Simulation summary

Crystal & Space group & Theory & Result \\
\hline
Ga$_{3}$Ir$_{4}$As$_{3}$S$_{6}$ & No. 146 & r²SCAN & formation energy per atom -0.5 eV atom⁻¹ \\
Tl$_{4}$PbBi$_{3}$ & No. 123 & r2SCAN, intrinsic part, bands filled at 300 K & intrinsic spin Hall conductivity calculated with r²SCAN 670 ħ/e S/cm; r²SCAN intrinsic SHC for a spin current polarized along its flow direction 143 ħ/e S/cm \\